Simulation summary

interstitial C at the (8 9̄ 1 12)/(3 2 5̄ 1̄8) asymmetric grain boundary (64°) of hcp Ru, number 78 of 106 candidate sites, most stable first, ranked by a machine-learned force field, solute areal density 0.8 nm⁻² by RPBE (remark: not checked against measurements; it moved off that site as it relaxed) -> segregation energy relative to the most stable bulk Ru site (negative = bound) -0.56 eV